Simulation summary

| Crystal | Case | Theory | Result |
|---|---|---|---|
| the second transition state in the aqueous cleavage of the Si-N bond of Si(OH)2-NH in the ring Si(OH)2NH(SiH2NH)2 (a cluster model of silicon nitride) by HF2⁻ | 3 further explicit waters, etchant at 1 mol/L, associative path; at this point: Si-N breaks | B3LYP-D4/C-PCM | Si–N distance to the leaving group 2.392 Å; imaginary frequency magnitude 172 1/cm |
| product complex of the gas-phase reaction Si(CH3)3(N(CH3)2) + B(OH)(OSiH3)2 → Si(CH3)3(OB(OSiH3)2) + HN(CH3)2 | singlet; second reactant: a molecular model of boron's hydroxyl; surface modeled: silica | ωB97X-D3(BJ) | r_Si–N (bond cleaved in the reaction) 3.92 Å; MBO of the Si–N bond that breaks in the reaction 0.00; r_H–O (bond cleaved in the reaction) 2.57 Å; MBO of the H–O bond that breaks in the reaction 0.00; d(Si–O) for the bond formed by the reaction 1.65 Å; Si-O MBO (bond formed on reaction) 1.09 |
| second intermediate in the aqueous cleavage of the Si-N bond of Si(NHSiH3)(OH)2-NHSiH3 (a cluster model of silicon nitride) by acid hydrolysis with H3O⁺ | 3 further explicit waters, etchant at 1 mol/L, associative path; at this point: adduct | B3LYP-D4/C-PCM | Si–N distance to the leaving group 1.766 Å |
| the second transition state in the aqueous cleavage of the Si-N bond of Si(OH)3-NHSiH3 (a cluster model of silicon nitride) by acid hydrolysis with H3O⁺ | 3 further explicit waters, etchant at 1 mol/L, associative path; at this point: H transfer | B3LYP-D4/C-PCM | Si–N distance to the leaving group 1.965 Å; imaginary frequency magnitude 496 1/cm |
| first Si-N cleavage intermediate (silicon nitride cluster model Si(OH)₃-N(SiH₃)₂, etching species HF₂⁻, aqueous) | 3 further explicit waters, etchant at 1 mol/L, associative path; at this point: adduct | B3LYP-D4/C-PCM | Si–N distance to the leaving group 1.757 Å; Si-F bond length (entering group) 1.762 Å; ∠(new bond, bond to LG) 90 ° |
| the third transition state in the aqueous cleavage of the Si-N bond of Si(CH3)(NH2)2-NHSiH3 (a cluster model of SiCN) by F⁻ | 3 further explicit waters, etchant at 1 mol/L, associative path; at this point: Si-N breaks | B3LYP-D4/C-PCM | Si–N distance to the leaving group 2.513 Å; imaginary frequency magnitude 105 1/cm |
| first transition state in the aqueous cleavage of the Si-N bond of Si(NHSiH3)2F-NHSiH3 (a cluster model of silicon nitride) by H2O2 (keeping its O-O bond) | 3 further explicit waters, etchant at 1 mol/L, associative path; at this point: Si-O forms and H transfer | B3LYP-D4/C-PCM | Si–N distance to the leaving group 1.732 Å; imaginary frequency magnitude 466 1/cm; incipient Si–O bond length 1.973 Å; entering group–reaction centre–leaving group angle 85 ° |
| fourth transition state in the aqueous cleavage of the Si-N bond of Si(NH2)2F-NH2 (a cluster model of silicon nitride) by H3PO4 | 3 further explicit waters, etchant at 1 mol/L, associative path; at this point: H transfer | B3LYP-D4/C-PCM | Si–N distance to the leaving group 1.911 Å; imaginary frequency magnitude 510 1/cm |
| seventh transition state in the aqueous cleavage of the Si-N bond of Si(NH2)2F-NHSiH3 (a cluster model of silicon nitride) by water (helped by H3PO4) | 3 further explicit waters, etchant at 1 mol/L, associative path; at this point: 2 H transfers | B3LYP-D4/C-PCM | Si–N distance to the leaving group 1.850 Å; imaginary frequency magnitude 398 1/cm |
| sixth transition state in the aqueous cleavage of the Si-N bond of Si(NHSiH3)2F-NHSiH3 (a cluster model of silicon nitride) by HF with H3O⁺ | 3 further explicit waters, etchant at 1 mol/L, its parts already together, associative path; at this point: Si-N breaks | B3LYP-D4/C-PCM | Si–N distance to the leaving group 3.071 Å; imaginary frequency magnitude 60 1/cm |
| the fourth transition state in the aqueous cleavage of the Si-N bond of Si(NH2)F2-N(SiH3)2 (a cluster model of silicon nitride) by acid hydrolysis with H3O⁺ | 3 further explicit waters, etchant at 1 mol/L, associative path; at this point: Si-N breaks | B3LYP-D4/C-PCM | Si–N distance to the leaving group 2.685 Å; imaginary frequency magnitude 80 1/cm |
| gas-phase reaction Si(CH3)3(NHSi(CH3)3) + SiH3NHSiH3 → Si(CH3)3(N(SiH3)2) + Si(CH3)3(NH2) | second reactant: a molecular model of an imide bridge; surface modeled: silicon nitride | ωB97X-D3(BJ) | Si-N distance (new bond, first product) 1.75 Å; Mayer bond order of the new Si-N bond in the first product 0.99; q_Hirshfeld(Si) at the reaction site in the first product 0.43 e; length of the newly formed H–N bond in the second product 1.01 Å; MBO(H–N) for the new bond in the second product 0.95 |